r2SCAN+D3(BJ) predicts that a sheet of PAsO<sub>4</sub> [No. 62] (2L) has a VBM depth below vacuum of 9.14 eV. DFT-LDA predicts that a (001) film of Al<sub>2</sub>Si<sub>2</sub>O<sub>7</sub> (around 9 Å in thickness, indices relative to the ordered structure's axes, outermost Al exchanged for Sc) has a VBM depth below vacuum of 3.67 eV. HSE06@PBE predicts that a sheet of Sn2SSe [P21/m] (2 layers) has a VBM depth below vacuum of 4.53 eV. HSE06@PBE gives the (11-20) face of MgCdTe<sub>2</sub> [No. 156] (6.8 Å thick film) a VBM depth below vacuum of 6.03 eV. HSE06@PBE predicts that a sheet of Hf<sub>2</sub>Zr<sub>2</sub>Se<sub>3</sub>S<sub>5</sub> has a VBM depth below vacuum of 6.48 eV. optB88-vdW gives the (11-20) face of LaYO<sub>3</sub> [No. 156] (7.6 Å thick film) a VBM depth below vacuum of 4.39 eV. DFT (PBE) gives a (100)-oriented Cs2PdI2F4 surface [C2/m] (thickness t = 13.3 Å) a VBM depth below vacuum of 6.13 eV. PBE+D3(BJ) predicts that the (0001) face of α-quartz SiO<sub>2</sub> (12.7 Å thick film) has a VBM depth below vacuum of 8.35 eV. In the lab, SiO2 (amorphous) shows an ionisation energy of 9.4 eV. DFT (PBEsol) gives the (11-20) surface of In3GaAlP5 [R3m] (4.0 Å film) a VBM depth below vacuum of 5.58 eV. rSCAN predicts that the (100) face of Al<sub>3</sub>As<sub>2</sub>Sb [No. 119] (8.3 Å thick film) has a VBM depth below vacuum of 5.28 eV. DFT (PBE) gives the (11-20) face of Sn<sub>5</sub>S<sub>2</sub>Se<sub>3</sub> [No. 166] (8.4 Å thick film) a VBM depth below vacuum of 4.63 eV. DFT (PBE) predicts that the (010) face of MgZn<sub>3</sub>O<sub>4</sub> [No. 38] (7.9 Å thick film) has a VBM depth below vacuum of 5.87 eV. DFT-LDA gives a sheet of In<sub>2</sub>TeSe [No. 8] (2L) (remark: doubtful) a VBM depth below vacuum of 5.36 eV. WC predicts that the (110) face of zinc blende CdS [No. 216] (8.3 Å thick film) has a VBM depth below vacuum of 5.96 eV. In experiments on CdS (phase not stated), the ionisation energy is 6.7 eV (single crystal, (110) face, 1x1 surface). DFT (PBE) gives the (11-20) face of In<sub>3</sub>PAsSb [No. 156] (8.7 Å thick film) a VBM depth below vacuum of 4.76 eV. HSE06@PBE gives the (110) face of monoclinic In<sub>2</sub>Ge<sub>2</sub>O<sub>7</sub> (10.5 Å thick film) a VBM depth below vacuum of 8.82 eV. DFT (PBEsol) gives a sheet of SnPtSe<sub>3</sub>S (remark: doubtful) a VBM depth below vacuum of 5.51 eV. DFT (PBE) gives a sheet of CrMn<sub>2</sub>O<sub>6</sub> a VBM depth below vacuum of 7.24 eV. DFT-LDA predicts that a sheet of Ge<sub>2</sub>Sb<sub>2</sub>S<sub>5</sub> [No. 164] (2L) has a VBM depth below vacuum of 5.34 eV. DFT (PBEsol) gives the (100) face of GaPO<sub>4</sub> [No. 82] (7.4 Å thick film) a VBM depth below vacuum of 8.58 eV. DFT (PBE) gives a sheet of WMoO6 [Pmn21] (1 layer) (remark: doubtful) a VBM depth below vacuum of 8.81 eV. DFT (PBE) gives the (010) face of M'-YTaO<sub>4</sub> [No. 13] (16.6 Å thick film) a VBM depth below vacuum of 7.55 eV. PBE+D3(BJ) gives a sheet of In3GaSe4 [Pm] (2 layers) (remark: doubtful) a VBM depth below vacuum of 5.69 eV. r2SCAN+rVV10 predicts that a sheet of Sc<sub>2</sub>Ge<sub>2</sub>S<sub>5</sub> [No. 164] (1-layer) has a VBM depth below vacuum of 6.15 eV. DFT-LDA gives the (100) face of Ga<sub>3</sub>As<sub>2</sub>Bi [No. 119] (8.5 Å thick film) a VBM depth below vacuum of 4.54 eV. DFT-LDA predicts that the (100) surface of LiAgF2 [Pmn21] (9.4 Å film) has a VBM depth below vacuum of 6.33 eV. DFT (PBE) predicts that the (110) face of AgInTe<sub>2</sub> [No. 122] (4.6 Å thick film) has a VBM depth below vacuum of 5.41 eV. r2SCAN meta-GGA predicts that substitutional Zn on the In site (Zn<sub>In</sub>) in a sheet of InGa<sub>3</sub>Se<sub>4</sub> (1/4 substitution) (remark: doubtful) has a VBM depth below vacuum of 5.72 eV. DFT (PBE) predicts that the (11-20) face of Li<sub>4</sub>PCl [No. 166] (6.3 Å thick film) has a VBM depth below vacuum of 3.99 eV. r2SCAN+rVV10 predicts that the (11-20) face of CdHg<sub>2</sub>SeTe<sub>2</sub> [No. 156] (9.2 Å thick film) has a VBM depth below vacuum of 5.38 eV. r2SCAN+rVV10 gives the (11-20) face of MgZnO<sub>2</sub> [No. 156] (8.2 Å thick film) a VBM depth below vacuum of 5.98 eV. DFT (PBEsol) gives a sheet of InGaSeTe (remark: doubtful) a VBM depth below vacuum of 4.91 eV.